Simulation summary

Formula; Space group; Theory; HSE06-calculated strength of the thermoelastic relaxation at 300 K [parts per thousand]
tribarium silicate; I4/mcm, No. 140; derived from first-order quasi-harmonic phonons in HSE06 (with r²SCAN's k-mesh correction); 55.94
Mg4B6O13; I-43m, No. 217; derived from first-order quasi-harmonic phonons in HSE06 (with r²SCAN's k-mesh correction); 1.82